DFT results

According to r2SCAN+rVV10 with HSE06 band edges, R-3m CdCl2(0001) on Fd-3m Si(111) has a valence band offset (film relative to the substrate) of -3.67 eV and a conduction band offset (film relative to the substrate) of 0.0746 eV.
According to r2SCAN+rVV10, P6/mmm YSi2(10-10) on I4/mmm Bi2O2Se(103) (remark: this method failed a lab check: work of separation) has an ideal work of separation of 1.21 J m-2.